Simulation summary

r2SCAN run on Si dangling bond (backed by two Si and one Ge) with added H near the interface of SiO2 on Si0.75Ge0.25(110) strained to Si, 0.9 Å into the Si0.75Ge0.25 from interface 2 (remark: one site in one model; a lower structure may be missing; the same calculation in HSE06 missed its lab check) finished: binding energy Eb referenced to an isolated H atom, positive for a bound state, with the defect charge unchanged at 0 = 3.34 eV, Eb vs. free H atom (EF = EV of Si0.75Ge0.25, positive when bound) = 3.34 eV, energy gain on capture of a neutral H atom from vacuum (Fermi level at the centre of the Si0.75Ge0.25 gap, positive if exothermic) = 3.34 eV, energy gain on capture of a neutral H atom from vacuum (Fermi level at the Si0.75Ge0.25 conduction-band minimum, positive if exothermic) = 3.34 eV
r2SCAN run on H-decorated O vacancy near the interface of amorphous HfO2 on amorphous InGa3Zn2O8, 2.5 Å into the amorphous InGa3Zn2O8 from interface 1 (remark: one site in one model; the passivant doesn't stay bonded at the defect; not checked against measurements) finished: binding energy Eb referenced to an isolated H atom, positive for a bound state, with the defect charge unchanged at +1 = 3.12 eV
r2SCAN run on N on O's site with added H near the interface of amorphous Al2O3 on bixbyite In2O3(001), 2.5 Å into the bixbyite In2O3 from interface 1 (remark: one site in one model; not checked against measurements) finished: binding energy Eb referenced to an isolated H atom, positive for a bound state, with the defect charge unchanged at 0 = 4.22 eV, binding energy with respect to free atomic hydrogen for a mid-gap Fermi level in bixbyite-type In2O3 (positive means favourable) = 4.22 eV, Eb vs. free H atom (EF = Ec of bixbyite In2O3, > 0 if bound) = 3.71 eV
HSE06 run on H-decorated O vacancy near the interface of amorphous HfO2 on amorphous InGaZn4O7, 0.2 Å into the amorphous HfO2 from interface 1 (remark: one site in one model; includes a wider rearrangement of the stack; not checked against measurements) finished: binding energy Eb referenced to an isolated H atom, positive for a bound state, with the defect charge unchanged at +1 = 3.55 eV